Calculated properties

[r2SCAN] PbRb₂O₃ (Cmc2₁): calculated bandgap = 1.87 eV
[HSE06] Y₃LaBaSi₃O₁₃ (P6₃), temperature: 300: lattice thermal cond. κ_latt ∥ c (T = 300 K, HSE06, Boltzmann eq.) = 1.47 W/m·K